With PBEsol ΔSCF on r2SCAN+rVV10 geometries, we obtain for a surface W atom (bonded to 10 W, and to N and C of the adsorbate; 0.1 Å above the adsorbate-free surface's top heavy atom) beside reacted Zr(NMe2)4 (split into C8H23N4Zr (on W) and H (on W)) on clean W(110) surface (adsorbate coverage of 0.88 per nm²) (remark: its lab check passed, but had no case like this; other products may be lower) a W 4f7/2 core-level binding energy (CLBE, Fermi-level reference, aligned to one measured peak) of 31.42 eV and a ΔEB(W 4f7/2) relative to the substrate line of 0.03 eV.